Formula  Symmetry  Case  Theory  Remark  Resistivity of a 5 nm wide square wire at 295 K [μΩ·cm]  Resistivity of a 10 nm wide square wire at 295 K [μΩ·cm]  Resistivity of a 20 nm wide square wire at 295 K [μΩ·cm]
α-WB  -  monocrystalline with (101) top facet, current flow along [010], zero surface specularity  r2SCAN + a Boltzmann size-effect model  not checked against measurements; its bulk resistivity comes from a calculation that missed its lab check  31.6  22.3  17.6
MoB  I41/amd, #141  monocrystalline with (100) top facet, current flow along [010], zero surface specularity  r2SCAN + a Boltzmann size-effect model  not checked against measurements; its bulk resistivity comes from a calculation that missed its lab check  30.1  20.9  16.2
YCoGe2  Cmcm  (011) top surface, current along [100], single crystal with fully diffuse surfaces  r2SCAN + a Boltzmann size-effect model  not checked against measurements; its bulk resistivity comes from a calculation that missed its lab check  39.2  27.6  22.0